DFT results

Calculations on free carriers (electrons) in C6H15NO8 in P21 with HSE06 + SOC (remark: The electrons are so heavy that they may hop rather than move in bands, which the calculation assumes) yield a S (900 K, doping 1e+18 cm⁻³) of -762 μV/K, a S (900 K, doping 1e+19 cm⁻³) of -563 μV/K, a S (900 K, doping 1e+20 cm⁻³) of -364 μV/K and a S (900 K, doping 1e+21 cm⁻³) of -157 μV/K.

Calculations on free carriers (electrons) in SrCaMgSbP in Cmc21 with r2SCAN + SOC yield a S (900 K, doping 1e+18 cm⁻³) of -562 μV/K, a S (900 K, doping 1e+19 cm⁻³) of -369 μV/K, a S (900 K, doping 1e+20 cm⁻³) of -190 μV/K and a S (900 K, doping 1e+21 cm⁻³) of -84 μV/K.

Calculations on holes in MgHfO3 in R3c with HSE06 + SOC yield a S (900 K, doping 1e+18 cm⁻³) of 881 μV/K, a S (900 K, doping 1e+19 cm⁻³) of 683 μV/K, a S (900 K, doping 1e+20 cm⁻³) of 485 μV/K and a S (900 K, doping 1e+21 cm⁻³) of 289 μV/K.

Calculations on free carriers (electrons) in CH3NH3AsO2·H2O in P21 with HSE06 + SOC yield a S (900 K, doping 1e+18 cm⁻³) of -759 μV/K, a S (900 K, doping 1e+19 cm⁻³) of -560 μV/K, a S (900 K, doping 1e+20 cm⁻³) of -363 μV/K and a S (900 K, doping 1e+21 cm⁻³) of -172 μV/K.

With r2SCAN + SOC, we obtain for p-type carriers in Sr3Ge2N2 in P21/m (remark: The undoped crystal's own electrons and holes change the coefficient by 10 μV/K or more up to 10²¹ per cm³ at 300 K, up to 10²¹ at 600 K and up to 10²¹ at 900 K, and the second set's often at heavier doping and lower temperature too. Those values, of which some even have their sign reversed, hang on the overlap, and on giving electrons and holes the same relaxation time. r2SCAN can close a real gap. HSE06 gives these bands no gap) a S (900 K, doping 1e+18 cm⁻³) of -11 μV/K, a S (900 K, doping 1e+19 cm⁻³) of -11 μV/K, a S (900 K, doping 1e+20 cm⁻³) of -12 μV/K and a S (900 K, doping 1e+21 cm⁻³) of -20 μV/K.

Calculations on electrons in RhTaO4 in I41md with HSE06 + SOC yield a S (900 K, doping 1e+18 cm⁻³) of -764 μV/K, a S (900 K, doping 1e+19 cm⁻³) of -566 μV/K, a S (900 K, doping 1e+20 cm⁻³) of -368 μV/K and a S (900 K, doping 1e+21 cm⁻³) of -178 μV/K.

Calculations on holes in SrCa6O(PO4)4 in R-3m with r2SCAN + SOC (remark: The holes are so heavy that they may hop rather than move in bands, which the calculation assumes) yield a S (900 K, doping 1e+18 cm⁻³) of 816 μV/K, a S (900 K, doping 1e+19 cm⁻³) of 617 μV/K, a S (900 K, doping 1e+20 cm⁻³) of 418 μV/K and a S (900 K, doping 1e+21 cm⁻³) of 213 μV/K.

Calculations on free carriers (electrons) in Ba4SbPO in I4mm with r2SCAN + SOC (remark: The undoped crystal's own electrons and holes change the coefficient by 10 μV/K or more up to 10¹⁸ per cm³ at 900 K, and the second set's often at heavier doping and lower temperature too. Those values hang on the gap, and on giving electrons and holes the same relaxation time. r2SCAN usually makes a gap too narrow. HSE06 gives these bands a gap of 1.07 eV) yield a S (900 K, doping 1e+18 cm⁻³) of -471 μV/K, a S (900 K, doping 1e+19 cm⁻³) of -317 μV/K and a S (900 K, doping 1e+20 cm⁻³) of -148 μV/K.

Calculations on free carriers (electrons) in MgCd4S5 in I-4 with HSE06 + SOC yield a S (900 K, doping 1e+18 cm⁻³) of -435 μV/K, a S (900 K, doping 1e+19 cm⁻³) of -242 μV/K and a S (900 K, doping 1e+20 cm⁻³) of -90 μV/K.

With r2SCAN + SOC, we obtain for holes in In4Te3 in Pnnm (remark: The undoped crystal's own electrons and holes change the coefficient by 10 μV/K or more up to 10¹⁸ per cm³ at 600 K and up to 10¹⁹ at 900 K, and the second set's often at heavier doping and lower temperature too. Those values, of which some even have their sign reversed, hang on the gap, and on giving electrons and holes the same relaxation time. r2SCAN usually makes a gap too narrow. HSE06 gives these bands a gap of 0.44 eV) a S (900 K, doping 1e+18 cm⁻³) of -68 μV/K, a S (900 K, doping 1e+19 cm⁻³) of 147 μV/K, a S (900 K, doping 1e+20 cm⁻³) of 164 μV/K and a S (900 K, doping 1e+21 cm⁻³) of 74 μV/K.

With HSE06 + SOC, we obtain for electrons in Mg2ScNbN4 in P2/m a S (900 K, doping 1e+18 cm⁻³) of -540 μV/K, a S (900 K, doping 1e+19 cm⁻³) of -351 μV/K and a S (900 K, doping 1e+20 cm⁻³) of -174 μV/K.

Calculations on free carriers (electrons) in CaLaON in P4/mmm with HSE06 + SOC yield a S (900 K, doping 1e+18 cm⁻³) of -518 μV/K, a S (900 K, doping 1e+19 cm⁻³) of -361 μV/K, a S (900 K, doping 1e+20 cm⁻³) of -184 μV/K and a S (900 K, doping 1e+21 cm⁻³) of -85 μV/K.